Within r²SCAN+D3(BJ), ZrVInC [P-3m1] is found to have a volume of 15.7 Å³/atom.
kesterite-type Cu2ZnGeS4 ((100)-plane biaxial strain: +3%) was studied in HSE06 hybrid DFT, where its volume equals 19.4 Å³/atom.
Within DFT (PBEsol), Sc2AuZn [P4/mmm] is found to have a volume of 18.4 Å³/atom.
Within r2SCAN meta-GGA, LuAl2Si2 [P-3m1] ((0001)-plane biaxial strain: -1.6%) is found to have a volume of 18.8 Å³/atom.
Ti2PtNiAl2 [P-6m2] was studied in SevenNet-l3i5 (machine-learned potential), where its volume equals 14.9 Å³/atom.
RaHfO3 [Pm-3m] was studied in DFT-LDA, where its volume equals 14.4 Å³/atom.
Within DFT (PBEsol), AcZn2PN4 [I-42m] (+1.5% biaxial strain in the (100) plane) is found to have a volume of 12.5 Å³/atom.
Within PET-MAD-S 1.6 (machine-learned potential), Rb2SrCdAs2 [P-4m2] is found to have a volume of 33.8 Å³/atom.